crystal  space group  method  remark  ΔH_mix relative to In3AlO6 (R3) and Ga3AlO6 (R3) [meV atom⁻¹]
AlGaIn2O6  R3  PW91  doubtful: it includes the strain energy of another functional's geometry  8.864